First-principles data

crystal	space group	case	theory	remark	result
wurtzite aluminium nitride	-	Os_Al, charge -2, spin 3/2, about C3v symmetry, nucleus: N with 3 Al at 1.82 Å and 1 Os at 2.10 Å, 2.1 Å from the atom with the most spin	PBEsol on HSE06 geometries	-	¹⁴N isotropic hyperfine coupling constant 0.03 MHz; ¹⁴N dipolar HFCC A_dip (A∥ = A_iso + 2A_dip) -0.56 MHz; ¹⁴N quadrupole coupling constant e²qQ/h 1.70 MHz; ∫(ρ↑ − ρ↓) dV over the atom's Voronoi cell 0.127 electrons
h-boron nitride	P63/mmc, #194	(Mg_B–O_N) defect complex, at the measured lattice, charge +1, spin 1/2, about Cs symmetry, nucleus: N with 2 B at 1.42 to 1.43 Å and 1 Mg at 1.95 Å, with the most spin, mean of 2 alike	PBEsol on HSE06 geometries	-	¹⁴N isotropic hyperfine coupling constant 31.8 MHz; ¹⁴N dipolar HFCC A_dip (A∥ = A_iso + 2A_dip) 18.3 MHz; ¹⁴N quadrupole coupling constant e²qQ/h 1.74 MHz; ∫(ρ↑ − ρ↓) dV over the atom's Voronoi cell 0.362 electrons
hexagonal gallium mononitride	-	(S_N–V_Ga) defect complex, charge +1, spin 3/2, about C3v symmetry, nucleus: N with 3 Ga at 1.93 to 1.94 Å, with the most spin, mean of 3 alike	r2SCAN on HSE06 geometries	the ground state is unsure; in a test radical the isotropic part was over 25% off the all-electron value	¹⁴N isotropic hyperfine coupling constant 20.5 MHz; ¹⁴N dipolar HFCC A_dip (A∥ = A_iso + 2A_dip) 12.7 MHz